Simulation summary

| Formula | Case | Theory | Remark | Result |
|---|---|---|---|---|
| WBr₅ + SiH₂ → W(SiH₂Br)Br₄ (insertion, gas phase) | - | PW6B95-D3(BJ)//ωB97X-D3(BJ) | the same calculation in ωB97M-V missed its lab check on transition metals' reaction enthalpies; strong spin-orbit coupling is left out; the bond is only partly broken in the product | reaction enthalpy at 298 K -269.3 kJ/mol |
| gas-phase reaction CH3CH(CH3)NCHCHO → CH3CHCH2 + NHCHCHO | - | ωB97M-V//PBE0-D3(BJ) | not checked against measurements | reaction enthalpy at 298 K 95.3 kJ/mol |
| gas-phase reaction TaF4(OtBu) → TaF4(OH) + Me2C=CH2 | - | ωB97M-V//PBE0-D3(BJ) | not checked against measurements | reaction enthalpy at 298 K 85.8 kJ/mol; Gibbs energy of reaction at 298 K and 1 bar 32 kJ/mol; Gibbs energy of reaction at 500 K and 1 bar -7 kJ/mol; Gibbs energy of reaction at 700 K and 1 bar -47 kJ/mol |
| gas-phase reaction HfCp2Cl2 + SiH(OSiH3)3 → Hf(Si(OSiH3)3)Cp2Cl + HCl | second reactant: a molecular model of a hydride; surface modeled: silica | ωB97M-V//ωB97X-D3(BJ) | not checked against measurements | reaction enthalpy at 298 K 150.4 kJ/mol; Gibbs energy of reaction at 100 °C and 1 bar 168.6 kJ/mol; Gibbs energy of reaction at 200 °C and 1 bar 173.9 kJ/mol; Gibbs energy of reaction at 300 °C and 1 bar 179.1 kJ/mol; Gibbs energy of reaction at 400 °C and 1 bar 184.3 kJ/mol |
| gas-phase protolysis Ru(C2H5)Cp(CO)2 + HCOOH → Ru(C2H5)(HCOO)(CO)2 + CpH | - | PBE0-D3(BJ)//ωB97X-D3(BJ) | the same calculation in ωB97M-V missed its lab check on transition metals' reaction enthalpies | reaction enthalpy at 298 K 89.7 kJ/mol |
| gas-phase reaction HN(CH3)2 + Si(OCH3)(OSiH3)3 → CH3OH + Si(OSiH3)3(N(CH3)2) | second reactant: a molecular model of a methoxy group; surface modeled: silica | r2SCAN-D4//ωB97X-D3(BJ) | not checked against measurements | reaction enthalpy at 298 K 46.9 kJ/mol |
| gas-phase reaction GeI4 + HF → GeFI3 + HI | - | CCSD(T)//PBE0-D3(BJ) | - | reaction enthalpy at 298 K 28.9 kJ/mol |
| gas-phase reaction HfCpCl3 + Si(O)(OSiH3)2 → Hf(OSi(OSiH3)2(cyclo[CHCHCHCHCH]))Cl3 | second reactant: a molecular model of a silanone, which is an Si=O; surface modeled: silica | r2SCAN-D4//ωB97X-D3(BJ) | not checked against measurements; the new group bends back onto the metal, which a surface may not allow | reaction enthalpy at 298 K -226.2 kJ/mol |